LiAg2ScBi2 in C2/m by GGA-PBEsol (remark: doubtful: the cell and its end members may not have kept one structure) => energy relative to the composition-weighted average of Li₃ScBi₂ and Ag₃ScBi₂ in their P-3m1 forms -20.68 meV atom⁻¹